Compound  Case  Method  Remark  Result
the gas-phase reaction Zr(allyl)(NMe2)3 → Zr(NMe2)3 + allyl  -  a collision-limit estimate on CCSD(T)//PBE0-D3(BJ)  not checked against measurements; the program warned about an electronic state  common logarithm of an upper bound on the high-pressure-limit rate constant in s⁻¹ at 400 °C -2.0
gas-phase reaction InCl2(NSi2H6) → InCl2 + NSi2H6  NSi2H6: disilylamido  a collision-limit estimate on CCSD(T)//PBE0-D3(BJ)  not checked against measurements  common logarithm of an upper bound on the high-pressure-limit rate constant in s⁻¹ at 300 °C -9.6
gas-phase reaction Mn(SiH3)(CO)5 → Mn(CO)5 + SiH3  -  a collision-limit estimate on ωB97M(2)//PBE0-D3(BJ)  not checked against measurements  common logarithm of an upper bound on the high-pressure-limit rate constant in s⁻¹ at 200 °C -13.2; common logarithm of an upper bound on the high-pressure-limit rate constant in s⁻¹ at 300 °C -7.7; common logarithm of an upper bound on the high-pressure-limit rate constant in s⁻¹ at 400 °C -3.8
gas-phase reaction WOF4(NH3) → WOF4 + NH3  -  a collision-limit estimate on PBE0-D3(BJ)  not checked against measurements  common logarithm of an upper bound on the high-pressure-limit rate constant in s⁻¹ at 200 °C 5.9; common logarithm of an upper bound on the high-pressure-limit rate constant in s⁻¹ at 300 °C 7.8; common logarithm of an upper bound on the high-pressure-limit rate constant in s⁻¹ at 400 °C 9.1
gas-phase reaction Fe(Me-amd)3 → Fe(Me-amd)2 + Me-amd  Me-amd: N,N'-dimethylacetamidinato  a collision-limit estimate on ωB97M-V//PBE0-D3(BJ)  not checked against measurements; a ground state's spin is unsure  common logarithm of an upper bound on the high-pressure-limit rate constant in s⁻¹ at 200 °C 0.7
gas-phase reaction [Sr(Me-amd)2]2 → 2 Sr(Me-amd)2  Me-amd: N,N'-dimethylacetamidinato  a collision-limit estimate on PBE0-D3(BJ)  not checked against measurements  common logarithm of an upper bound on the high-pressure-limit rate constant in s⁻¹ at 200 °C -1.9; common logarithm of an upper bound on the high-pressure-limit rate constant in s⁻¹ at 300 °C 1.7; common logarithm of an upper bound on the high-pressure-limit rate constant in s⁻¹ at 400 °C 4.2
gas-phase reaction BH3(py) → BH3 + pyridine  py: pyridine  a collision-limit estimate on PBE0-D3(BJ)  not checked against measurements  common logarithm of an upper bound on the high-pressure-limit rate constant in s⁻¹ at 200 °C 0.9
the gas-phase reaction Ca(Me-amd)2 → Ca(Me-amd) + Me-amd  Me-amd: N,N'-dimethylacetamidinato  a collision-limit estimate on PBE0-D3(BJ)  not checked against measurements  common logarithm of an upper bound on the high-pressure-limit rate constant in s⁻¹ at 200 °C -23.9; common logarithm of an upper bound on the high-pressure-limit rate constant in s⁻¹ at 300 °C -16.1; common logarithm of an upper bound on the high-pressure-limit rate constant in s⁻¹ at 400 °C -10.6
gas-phase reaction InH2(SiH3) → InH(SiH3) + H  -  a collision-limit estimate on r2SCAN-D4//PBE0-D3(BJ)  not checked against measurements  common logarithm of an upper bound on the high-pressure-limit rate constant in s⁻¹ at 200 °C -14.7; common logarithm of an upper bound on the high-pressure-limit rate constant in s⁻¹ at 300 °C -9.3; common logarithm of an upper bound on the high-pressure-limit rate constant in s⁻¹ at 400 °C -5.4
gas-phase reaction NbF5(NCMe) → NbF5 + MeCN  NCMe: acetonitrile  a collision-limit estimate on ωB97M-V//PBE0-D3(BJ)  not checked against measurements  common logarithm of an upper bound on the high-pressure-limit rate constant in s⁻¹ at 200 °C 8.2; common logarithm of an upper bound on the high-pressure-limit rate constant in s⁻¹ at 300 °C 9.7; common logarithm of an upper bound on the high-pressure-limit rate constant in s⁻¹ at 400 °C 10.8
gas-phase reaction Al(SiH3)3 → Al(SiH3)2 + SiH3  -  a collision-limit estimate on PBE0-D3(BJ)  not checked against measurements  common logarithm of an upper bound on the high-pressure-limit rate constant in s⁻¹ at 200 °C -11.7; common logarithm of an upper bound on the high-pressure-limit rate constant in s⁻¹ at 300 °C -6.5; common logarithm of an upper bound on the high-pressure-limit rate constant in s⁻¹ at 400 °C -2.8